First-principles data

With rev-vdW-DF2, we obtain for the (1 1 0) surface of Al2Pt3La (Cmcm) (19.0 Å slab) a density of states within about 0.2 eV of the Fermi level of 0.478 states/eV per atom.